DFT results

According to r2SCAN+rVV10, polar orthorhombic (Pca21) HfO2 with Sc on 6.25% of the cation sites and compensating vacancies on 1.56% of the O sites (clamped to the polar phase's (111) plane at -1% biaxial strain, in its own lowest orientation, one quasi-random Hf30Sc2O63 cell) has a mean Bader charge of Sc of 2.11 e, a mean Bader charge of Hf of 2.73 e and a mean Bader charge of O of -1.36 e. At the r2SCAN+rVV10 level, antipolar orthorhombic (Pbca) ZrO2 with Sc on 6.25% of the cation sites and H on 3.12% of the anion sites (stress-free, one quasi-random Zr30Sc2O62H2 cell) shows a mean Bader charge of Sc of 2.11 e, a mean Bader charge of Zr of 2.68 e, a mean Bader charge of O of -1.35 e and a mean Bader charge of H of -0.65 e. According to r2SCAN+rVV10, m-phase HfO₂ (P21/c) containing scandium at 12.5% and molybdenum at 6.25% of all cations (stress-free, Hf₂₆Sc₄Mo₂O₆₄ SQS supercell, one configuration) has a mean Bader charge of Sc of 2.12 e, a mean Bader charge of Hf of 2.72 e, a mean Bader charge of Mo of 2.85 e and a mean Bader charge of O of -1.33 e. At the r2SCAN+rVV10 level, a Pbcn-phase ZrO₂ supercell with substitutional doping of 6.25 Sc per 100 cations and 3.12 Cl per 100 anions (stress-free, Zr₃₀Sc₂O₆₂Cl₂ SQS supercell, one configuration) shows a mean Bader charge of Sc of 2.12 e, a mean Bader charge of Zr of 2.69 e, a mean Bader charge of O of -1.35 e and a mean Bader charge of Cl of -0.71 e.